Calculated properties

With DFT-r2SCAN, we obtain for Ru₂IrRhCo (C2/c, no. 15) a net magnetic moment of 0.33 μB/atom.

Calculations on the neutral gold vacancy (V_Au) in HfAu₂ (I4/mmm, no. 139) (Hf-rich limit, 27-atom supercell) with MACE-MPA-0 (machine-learned potential) yield a formation energy of 0.84 eV.

With DFT (LDA), we obtain for BaPbTaNbO6 (I4/mmm) a theoretical band gap of 0.00 eV.

With DFT-r2SCAN, we obtain for Co3Ni (P63/mmc) a density of states within about 0.4 eV of the Fermi level of 0.691 states/eV per atom, a spin polarisation near the Fermi level of -61.99 % and a largest spin moment on one atom of 1.897 μB.

Calculations on scandium-site zirconium (Zr_Sc) in ScIrCoGa (F4̄3m, no. 216) (on 1 of 8 sublattice sites) with r²SCAN+rVV10 yield a density of states within about 0.4 eV of the Fermi level of 0.373 states/eV per atom and a largest spin moment on one atom of 0.906 μB.

Calculations on YPt2Ge (P63/mmc) with r²SCAN+SOC yield a theoretical band gap of 0.00 eV.

Calculations on the (100) Ni₂AuGa surface (Pmma, no. 51) (film thickness 8.9 Å) with DFT-PBEsol yield a work function of 4.50 eV.

Calculations on the (001) Ti₅Ru₆Sb surface (Immm, no. 71) (film thickness 13.0 Å) with DFT-r2SCAN yield a mean distance to the nearest neighbour of 2.604 Å, a distance between the film's outermost nuclei of 11.12 Å and a shortest distance between two atoms of 2.491 Å.

Calculations on a (111) film of ordered Mg₂Si₀.₂₅Sn₀.₇₅ (about 12 Å thick, with cadmium in place of the outermost magnesium) with DFT-r2SCAN yield an ionization energy of 3.84 eV.

With DFT-HSE06, we obtain for Zn substituting for Nb in ferroelectric LiNbO3 (R3c) (1 in 8) (remark: doubtful: it includes the strain energy of another functional's geometry) a substitution energy of 11.13 eV.

Calculations on the (110) MgHf₂Ir₃ surface (P4/mmm, no. 123) (film thickness 8.9 Å) with MGGAC (remark: doubtful) yield a density of states within about 0.2 eV of the Fermi level of 0.438 states/eV per atom.

With HSE12s, we obtain for the (112̄0) Cd₃Zn₂S₂Te₃ surface (R3m, no. 160) (film thickness 6.4 Å) an ionization energy of 6.02 eV.